Computed values

1. breakdown of Zn(C2H5)2* into Zn(C2H5)* and C2H5* on an Mo(110) surface carrying a preadsorbed Zn layer of 14.3 atoms per nm², 1.12 nm² cell: harmonic transition-state theory on optB88-vdW//rev-vdW-DF2 (remark: the same calculation in rev-vdW-DF2 missed its lab check on clean surfaces' barriers; may be too fast, as any rise to the separated fragments isn't counted) log10(k1/s⁻¹), forward step, T = 200 °C 10.8, log10(k1/s⁻¹), forward step, T = 300 °C 11.0, log10(k1/s⁻¹), forward step, T = 400 °C 11.1, log10 of the reactive uptake coefficient per gas-surface collision at T = 300 °C -0.1
2. interstitial H in amorphous In-Ga-Zn-O with an In:Ga:Zn atomic ratio of 1:1:2, mean over O sites bonded to 1 In + 2 Zn: r²SCAN (remark: a learned potential made the glass; not checked against measurements) relative energy with respect to the average oxygen site, charge +1 -0.39 eV
3. RuH* → Ru* + H* on Al-terminated RuAl(100): harmonic transition-state theory on RPBE//rev-vdW-DF2 log10(k1/s⁻¹), forward step, T = 200 °C 4.6, log10(k1/s⁻¹), forward step, T = 300 °C 6.0, log10(k1/s⁻¹), forward step, T = 400 °C 7.0, base-10 logarithm of the per-site reverse rate constant in s⁻¹ at 300 °C and unit coverages 7.8
4. CH3NH2/RhAl(110) with mixed Al/Rh termination: detailed balance with unit sticking on rev-vdW-DF2 (remark: this method missed its lab check on binding energies) log10 k_des (s⁻¹) at 200 °C 6.0, log10 k_des (s⁻¹) at 300 °C 7.8, log10 k_des (s⁻¹) at 400 °C 9.0
5. elementary step *ZnCl + *H → *Zn + *HCl over Rh(111): harmonic transition-state theory on optB88-vdW//rev-vdW-DF2 (remark: the same calculation in rev-vdW-DF2 missed its lab check on barriers; no saddle, and the path may rise further) log10 of the forward rate constant in s⁻¹ at 200 °C, per site at unit coverages 0.0, log10 of the forward rate constant in s⁻¹ at 300 °C, per site at unit coverages 2.4, log10 of the forward rate constant in s⁻¹ at 400 °C, per site at unit coverages 4.1, base-10 logarithm of the per-site reverse rate constant in s⁻¹ at 300 °C and unit coverages 12.6
6. gaseous CH2CNH, 10 Pa in 100 Pa of N2: unimolecular rate theory on PBE0-D3(BJ) (remark: the same calculation in ωB97M-V missed its lab check on main-group rates; faster routes may be missing) log k upper limit (base 10, k in s⁻¹) for total one-step unimolecular decomposition at 100 °C -26.2, log k upper limit (base 10, k in s⁻¹) for total one-step unimolecular decomposition at 200 °C -17.8, log k upper limit (base 10, k in s⁻¹) for total one-step unimolecular decomposition at 300 °C -12.4, log k upper limit (base 10, k in s⁻¹) for total one-step unimolecular decomposition at 400 °C -8.6, temperature for an upper-limit total one-step unimolecular decomposition rate of 0.01 s⁻¹ 715 °C
7. gaseous SiF3(OEt), name: ethoxytrifluorosilane: ωB97X-D3(BJ) distance from central Si to ligand F 1.580 angstrom, Si–O separation 1.600 angstrom, min ∠F-Si-F 107 °, maximum F-Si-F angle 109 °, smallest F–Si–O valence angle 109 °, largest fluorine–silicon–oxygen bond angle 112 °
8. Nb2 P5 [Pnma, No. 62]: rev-vdW-DF2 (remark: not checked against measurements) heat of formation at 298 K from solid niobium and black phosphorus, with harmonic phonons -0.621 eV per atom